Ag3Au5 in I4/mmm by SevenNet-l3i5 (machine-learned potential) => modulus of rigidity (Hill average) 16.05 GPa, E_VRH 46.10 GPa, elastic stiffness c11 142.2 GPa, elastic stiffness c12 105.2 GPa, elastic stiffness c13 110.7 GPa, elastic stiffness c33 139.1 GPa
Sc₄InN₅ in C2/m, No. 12 by SevenNet-l3i5 (machine-learned potential) => modulus of rigidity (Hill average) 115.2 GPa, E_VRH 287.5 GPa, isotropic Poisson ratio (VRH) 0.248, polycrystalline P-wave velocity 8.187 km/s, polycrystalline shear wave velocity 4.742 km/s, θD from elastic constants 687.9 K